HSE06+D3 run on monoclinic CdLiNaGeS4 (space group Pc) finished: volume = 22.1 Å³ per atom